Crystal	Space group	Case	Method	Remark	Workfunction [eV]
CuAl2Se4	I-42m	(101) slab, 4.8 Å film	optB86b-vdW	-	6.00
MgGa2Al2	I4/mmm	(100) slab, 4.1 Å film	DFT (PBEsol)	-	4.18
LaRhNiAl2	P4/nmm	(100) surface, 4.3 Å film	DFT (PBEsol)	-	2.77
Ba2Cu6P3	P-62m	(10-10) slab, 20.0 Å film	r2SCAN+SOC	doubtful: the cells may differ in a second way, such as a distortion that only some of them made, so their differences needn't come from the stated change	2.60
Mg4La2PtAg	Amm2	(110) slab, 5.8 Å film	DFT (PBEsol)	-	3.45
ScAg2Zn	Cmcm	(001) surface, 6.9 Å film	r2SCAN meta-GGA	-	4.04
Nb2IrAl3	-	(10-10)-oriented film, about 9 Å thick (on the ordered crystal's own axes), with Cu for the outermost Al	r2SCAN meta-GGA	-	4.10
ZrTa2Ir2Ga2	R-3m	(10-11) slab, 3.7 Å film	DFT (PBEsol)	-	4.69
YPd5Al2	I4/mmm	(100) slab, 10.2 Å film	DFT (PBEsol)	-	4.37
Y2Co3Ge	P6_3/mmc	(10-10) slab, 9.0 Å film	r2SCAN meta-GGA	-	2.97
MoRu2	-	(0001) film, about 13 Å thick, with Co for the outermost Ru	DFT (PBEsol)	-	4.44
In2AlN3	P-3m1	(11-20) slab, 9.4 Å film	r2SCAN meta-GGA	-	4.67